1. Pd2SnSe3 [P-3], neutral Pd vacancy (next to 4 Se and 2 Sn), 36-atom cell, from the pure elements: HSE06 (remark: doubtful: it includes the strain energy of another functional's geometry) defect formation enthalpy ΔH_f 0.9 eV
2. orthorhombic Ba2LaAcO4I2 [Amm2, no. 38]: PBEsol polycrystalline shear wave velocity 1.741 km/s, θ_D from elastic constants 196.0 K
3. hexagonal SrIn2N2 [P63/mmc, no. 194]: r2SCAN heat of formation -0.5 eV/atom
4. cubic Pt [Fm-3m, no. 225], substitutional Pb atom (PbPt), substituted fraction x = 1/27: PBEsol (remark: doubtful) substitutional energy 0.2 eV
5. orthorhombic YTaO4(110) surface [Pmn21, no. 31], d_slab = 9.7 Å: PBEsol (remark: doubtful: the cells may differ in a second way, such as a distortion that only some of them made, so their differences needn't come from the stated change) electron affinity χ 2.7 eV
6. trigonal Rh2Co(10-10) surface [P-3m1, no. 164], d_slab = 4.6 Å: PBEsol+DMFT theoretical E_g 0.0 eV
7. trigonal Pb6S5Se [P-3m1, no. 164], Te-for-S substitution (TeS) (site 2 of 3), substituted fraction x = 1/15: r2SCAN lattice constant a 4.275 Å, cell parameter along the c axis 20.91 Å, average distance from the dopant site to its 6 nearest neighbors 3.165 Å, change in average atomic volume 1.664 %
8. rhombohedral Sc4Ir3(0001) surface [R-3m, no. 166], d_slab = 21.9 Å: HSE12s D(E) averaged from about 0.2 eV below to about 0.2 eV above E_F 0.568 states/eV per atom
9. rhombohedral Mo6Ni7(10-11) surface [R-3m, no. 166], d_slab = 4.0 Å: HSE06 electron work function 4.3 eV
10. HfH2S2 [C2/m]: r2SCAN+D3(BJ) Hill shear modulus 14.51 GPa, Young's modulus (Voigt–Reuss–Hill average) 35.13 GPa, VRH Poisson's ratio 0.211
11. CoNiInSb [P21], (100) surface, 4.9 Å film: WC D(E) averaged from about 0.2 eV below to about 0.2 eV above E_F 1.147 states/eV per atom, spin polarisation of the electronic states near the Fermi level -65.56 %, largest single-site spin moment (m_max) 1.311 μ_B
12. cubic Ca4PoTe3 [Pm-3m, no. 221]: PBEsol bulk modulus K 39 GPa
13. tetragonal CdZn4Te5 [I-4, no. 82]: HSE06 theoretical E_g 2.0 eV
14. monoclinic Tl4In3GaC6 [Pm, no. 6]: PBEsol heat of formation 1.3 eV/atom
15. orthorhombic Mg3HfZr2Ni3 [Amm2, no. 38]: r2SCAN+rVV10 D(E) averaged from about 0.4 eV below to about 0.4 eV above E_F 0.788 states/eV per atom, energy relative to the composition-weighted average of MgZrNi and MgHfNi in their P-62m forms 0.153 meV/atom
16. tetragonal Y8InSe4(101) surface [I4/m, no. 87], d_slab = 11.3 Å: PBEsol γ_surf 1.1 J m⁻²